First-principles data

HSE06 predicts that Pb5S5SeSn (Pm) has a calculated VBM–CBM gap of 0.28 eV.
PBEsol predicts that IrNi5 (P-62m) (at 4 GPa) has a volume of 11.0 Å^3/atom.
SevenNet-0 (machine-learned potential) predicts that AgCoCuPt (Pmm2) has a minimum optical phonon frequency ω_min at the Γ point (imaginary modes negative) of 56.29 cm⁻¹.
mBEEF gives ordered In0.6Al0.4P0.6Sb0.4 (Imm2) a hole eff. mass (directional harmonic avg.) of 0.211 m₀ and a 50th-percentile optical transition energy of 4.213 eV.
HSE06 predicts that Mg2ZnSb2 (Ibam) has a mean density of states in a window of roughly ±0.2 eV centred on E_F of 0.103 states/eV per atom.
PBEsol predicts that Mn2FePtPd2 (P4mm) (+3% uniaxial strain along [110]) (remark: not the ground state) has an optical reflectivity at a wavelength of 589 nm of 54.77 %, an index of refraction at 589 nm of 2.790, an extinction coefficient k at 589 nm of 3.211, an index of refraction at 193 nm of 1.040 and an extinction coefficient k at 193 nm of 1.725.
r²SCAN predicts that Au4Ca2GaZn3 (P-4m2) (ε_[110] = -4.5%, uniaxial) has a mean density of states in a window of roughly ±0.2 eV centred on E_F of 0.382 states/eV per atom, an elastic strain energy of 7.479 meV atom⁻¹ and a uniaxial normal stress (compression negative) of -2.902 GPa.
r²SCAN predicts that CrF6Pb (Fm-3m) has a total magnetic moment per atom of 0.25 μB per atom.
r²SCAN gives F3O3STl3 (R3) a ρ_calc of 5.582 g cm⁻³, an average nearest-neighbour interatomic distance of 2.050 Å, a cell length a of 6.335 Å, a length of lattice vector c of 19.26 Å and an average nearest-neighbor distance at the 6-coordinate S site of 2.404 Å.
PBEsol predicts that La3Ag3Si2Ge (P-62m) has a volume of 22.1 Å^3/atom.
HSE06 predicts that Al2SSe2 (Cc) (ε_[001] = +1%, uniaxial) has a volume of 24.5 Å^3/atom.
PBEsol gives NbO6Pb2Sc (C2/m) a volume of 13.2 Å^3/atom.
HISS predicts that Co2Ga2Ir2NiZn (P4mm) has a calculated VBM–CBM gap of 0.00 eV.
PBEsol gives NiSn2U (P4/nmm) (remark: not the ground state) a ρ_calc of 10.83 g cm⁻³, an average nearest-neighbour interatomic distance of 2.813 Å, a cell length a of 4.365 Å, a length of lattice vector c of 8.597 Å and an average distance from the Sn site to its first coordination shell of 3.026 Å.
MACE-MPA-0 (machine-learned potential) predicts that Fe2Ni9Pb (P4/mmm) has a ΔE_f of 0.01 eV atom⁻¹.
PBEsol+DMFT predicts that Ir2Ni (P-3m1) (-1.5% equibiaxial strain in (11-20)) has a largest paramagnetic-state d-shell local moment at long times of 0.143 μ_B, a largest instantaneous d-shell magnetic moment of 1.050 μ_B and a quasiparticle mass enhancement 1/Z of 1.255.
HSE06 predicts that CCoScSi (Pmc21) has a ΔE_f of -0.01 eV atom⁻¹.
r²SCAN predicts that PtY2Zn (P4/mmm) has a ρ_calc of 8.315 g cm⁻³, an average nearest-neighbour interatomic distance of 3.031 Å, a cell length a of 3.538 Å, a length of lattice vector c of 6.993 Å and an average nearest-neighbor distance at the 8-coordinate Pt site of 3.009 Å.
PBEsol gives SSc4Zr (C2/c) a volume of 22.0 Å^3/atom.
SCAN+rVV10 predicts that CuNbRu2 (P4/mmm) has a volume of 13.8 Å^3/atom.
r²SCAN predicts that Ge2V (I4/mmm) has a K_0 of 146 GPa.
rSCAN gives Pb3S3SeSn (R3m) a volume of 26.6 Å^3/atom.
r²SCAN gives Ca2GaNi3 (R-3m) a volume of 16.1 Å^3/atom.
HSE06 gives BeLi2Se4Sn (I-4) a calculated lowest direct bandgap of 2.891 eV and a hole eff. mass (directional harmonic avg.) of 0.533 m₀.
HSE06 gives SnTe (Pnma) (+3.6% shear strain between [010] and [001]) a calculated VBM–CBM gap of 0.49 eV. In the lab, unstrained SnTe (phase not stated) shows a band gap of 0.3 eV (4 K, approximate).
r²SCAN gives CrPt7 (I4/mmm) (ε_[001] = +3%, uniaxial) a cell length a of 3.878 Å, a length of lattice vector c of 16.19 Å, a ρ_calc of 19.34 g cm⁻³, an average nearest-neighbour interatomic distance of 2.743 Å, a d_min(Cr–first shell) of 2.742 Å and a first-shell Cr bond distance (max.) of 2.756 Å.
r2SCAN+D3(BJ) predicts that C18H10F2N2Se4 (P-1) has a volume of 11.3 Å^3/atom.
PBEsol predicts that Fe3Ga4Ru (P4/mmm) (remark: without LO-TO splitting) has an ω_max(Γ) of 257 cm⁻¹.
r²SCAN gives Co2O4PdSi (Fmm2) (+3% equibiaxial strain in (001)) a maximum site-projected spin moment of 2.551 μ_B, an elastic strain energy of 8.921 meV atom⁻¹ and a mean in-plane stress (negative in compression) of 4.019 GPa.
r²SCAN predicts that FeO6RuSr (P312) has a cell length a of 5.052 Å, a length of lattice vector c of 5.321 Å, a ρ_calc of 4.809 g cm⁻³ and an average nearest-neighbour interatomic distance of 1.935 Å.
r2SCAN+rVV10 predicts that B3N3P2Sb2 (R3m) has a mean density of states in a window of roughly ±0.2 eV centred on E_F of 0.200 states/eV per atom.
PBEsol+D3(BJ) gives COS (R3m) a C33 of 33.52 GPa, a C44 of 2.32 GPa and a ν_VRH of 0.264.